Calculated properties

## hydroxylated monoclinic HfO2(-111), with 2.3 terminal OH, 2.3 bridging OH and 2.3 H2O per nm², surface Hf atom (bonded to 6 O, and to Br of the adsorbate; 1.9 Å below the adsorbate-free surface's top heavy atom) beside reacted HBr (split into Br (on Hf) and H (on O)), coverage 0.76 per nm²
r2SCAN ΔSCF on r2SCAN+rVV10 geometries results
remark: its lab check passed, but had no case like this; other products may be lower; less sure for a transition metal in a compound
core-level Hf 4f7/2 binding-energy shift (relative to the substrate's own line): 0.17 eV
initial-state part of the Hf 4f7/2 shift (relative to the substrate's own line): 0.15 eV
final-state (screening) part of the Hf 4f7/2 shift (relative to the substrate's own line): 0.02 eV

## Os (P63/mmc), dissolved Fe
r2SCAN meta-GGA results
remark: this method missed its lab check on differences between solutes
equilibrium activation energy of diffusion by vacancies, from its most stable site: 6.04 eV

## corundum (Al2O3), pair made of a hydrogen interstitial and magnesium substituting for aluminum, net spin 2 μB at charge +2 and 1 μB at charge +1
DD-r2SCAN results
remark: it has rearranged away from the named sites; one charge is never the lowest (negative U)
mass-weighted displacement ΔQ between the charge states (+2/+1): 1.69 amu^½ Å
largest displacement of an atom between the charge states (+2/+1): 0.19 Å

## attack of aqueous F⁻, accompanied by NH4⁺, on SiCN (modeled by the Si(CH3)2(NH2)-NHSiH3 cluster) with rupture of the Si–N bond, 3 further explicit waters, etchant at 1 mol/L, its parts already together, associative path
LC-ωPBE-D3(BJ)/SMD//B3LYP-D4 results
remark: this method missed its lab check; ωB97M-V's Si-N barriers are far below those from measured etch rates
Gibbs energy barrier at 25 °C (largest rise from the reactants or any minimum reached first): 67.8 kJ/mol
log10 of the Eyring rate per bond in s⁻¹ (25 °C, 1 mol/L of preassociated etchant): 0.9

## a-InGaZnO (In:Ga:Zn = 1:4:1), Ga atom (neighbours O at 1.87, 1.89 and 1.91 Å; nearest metal Zn at 3.00 Å; 3.12 Å from the defect) with the most spin in its sphere at an O vacancy holding one H (charge 0; as H on metal; the missing O was bonded to 3 Ga; nearest metals Ga at 1.8 Å, Ga at 2.1 Å, Ga at 2.3 Å, Zn at 2.8 Å and Ga at 3.1 Å)
LAK on r2SCAN geometries results
remark: a learned potential made the glass; this form is never the stable one in HSE06
net s spin on the atom (in its PAW sphere): 0.222 electrons
net p spin on the atom (in its PAW sphere): 0.133 electrons
net d spin on the atom (in its PAW sphere): -0.007 electrons

## HCOO on EtCp-precovered Ir(211) (1.6 EtCp/nm²), 1.82 nm² cell
optB88-vdW//rev-vdW-DF2 results
remark: the same calculation in rev-vdW-DF2 missed its lab check on clean surfaces; the clean surface's cell may differ in width
change in adsorption energy from the clean surface (positive if weaker): -0.01 eV

## cubic diamond (C), nitrogen interstitial, net spin 0 μB at charge +1 and 1 μB at charge 0
HISS results
remark: such values missed their lab check
emission width at 0 K (electron capture at charge +1): 0.26 eV
emission width at 0 K (hole capture at charge 0): 0.23 eV

## amorphous Ga-Zn-O with Ga:Zn = 1:2, Ga atom (bonded to 4 O; 1.76 Å from the defect) at an O vacancy (charge +2; the missing O was bonded to 1 Ga and 3 Zn; nearest metals Ga at 1.8 Å, Zn at 2.2 Å, Zn at 2.3 Å, Zn at 2.3 Å and Zn at 3.1 Å)
HSE06 on r2SCAN geometries results
remark: such values missed their lab check; a learned potential made the glass
quadrupole coupling C_Q of ⁷¹Ga: 23.3 MHz

## oxidation by aqueous Cl2 of the Si–Si bond in silicon modeled as a Si(SiH3)(OH)2–SiH3 cluster, 3 further explicit waters, etchant at 1 mol/L, one-step oxidation
DLPNO-CCSD(T)/CBS//B3LYP-D4 plus ωB97M-V/SMD solvation results
remark: this method missed its lab check
Gibbs energy of the reactant complex relative to the separated reactants (25 °C): 14.7 kJ/mol
Gibbs energy of the transition state relative to the separated reactants (2 Si-Cl bonds form, Si-Si breaks and Cl-Cl breaks, 25 °C): 70.3 kJ/mol
Gibbs energy of the product complex relative to the separated reactants (25 °C): -401.7 kJ/mol

## wurtzite AlN with Mg on 8.33% of the cation sites and Si on 8.33% of the cation sites, (0001) film at +3% biaxial strain, one quasi-random Al40Mg4Si4N48 cell, uniform polarization reversal through the layered hexagonal structure
r2SCAN+rVV10 results
remark: not checked against measurements
switching barrier: 209.2 meV per formula unit
energy of the reversed state relative to the start, with the dopants left in place: 2.3 meV per formula unit
spontaneous polarization (half the charge switched along c): 121.1 μC/cm²

## α-cristobalite SiO2(101) slab bearing 4.9 single silanols (≡Si-OH) per square nanometer of surface, band of the rock of CH3 bonded to C (the 3rd highest in wavenumber of 5 such; one mode per cell) at the reacting site after the step O-HfCl3* + tBuOH → O-HfCl2(OtBu)* + HCl (earlier: HfCl4 binds at O-H and loses Cl as HCl), 1.6 nm² cell
DFT (PBEsol) results
remark: such values missed their lab check in r2SCAN+rVV10; the product may have lower forms
harmonic wavenumber: 912 cm-1

## diffusion of the pair of substitutional B and a vacancy on Si sites along the (011) twin boundary in MnP-type NiSi
r2SCAN meta-GGA results
remark: not checked against measurements
segregation energy from the same defect in bulk NiSi (negative if bound): -0.44 eV

## the reaction TiCpCl3* → TiCl3* + (Cp)* on Si-terminated C54-TiSi2(111) precovered with 3.3 (Cp) per nm², 1.82 nm² cell
r2SCAN+rVV10//rev-vdW-DF2 results
remark: the same calculation in rev-vdW-DF2 missed its lab check on clean surfaces' barriers; only an estimate, as no saddle converged
activation barrier from the adsorbed reactant: 2.72 eV
energy of the transition state relative to the gas-phase reactant: 2.05 eV

## hexagonal La2O3 (P-3m1), Sr on La's site next to Y on La's site, charge 0, spin 1/2, about C1 symmetry, nucleus: La with 7 O at 2.32 to 2.79 Å, 4.77 Å from the atom with the most spin
PBEsol on HSE06 geometries results
remark: a lower, rearranged state exists; the isotropic part lacks core polarization
isotropic ¹³⁹La hyperfine coupling a: -1.34 MHz
axial ¹³⁹La hyperfine coupling b (A∥ = a + 2b): 6.62 MHz

## CoCp(CO)2 adsorbed on hydroxylated β-Ga2O3(010), with 5.8 terminal OH and 5.8 bridging OH per nm², coverage 0.73 per nm², intact
r2SCAN+rVV10 results
net Bader charge on the adsorbate: 0.00 e
vacuum level shift on adsorption: -0.28 eV

## bare W(110), F atom (in CF; bonded to C) of reacted CF2 (split into CF (on W) and F (on W)), coverage 0.88 per nm²
RPBE ΔSCF on r2SCAN+rVV10 geometries results
remark: not checked against measurements; other products may be lower
core-level F 1s binding-energy shift (relative to F bonded to C in gaseous CF2, after adding the adsorbate-free surface's work function): -5.50 eV